{"compound": "CsRbAu2Br2F4", "space_group": "Cm", "system": "on the lattice of CsRbAu2Cl2F4", "method": "PET-MAD-S 1.6 (machine-learned potential)", "lowest zone-centre optic mode frequency (negative when imaginary) [cm^-1]": 30.73}
{"compound": "CuSc2O", "space_group": "R3m", "system": "-3% biaxial strain in the (0001) plane", "method": "r²SCAN", "lowest zone-centre optic mode frequency (negative when imaginary) [cm^-1]": 142.6}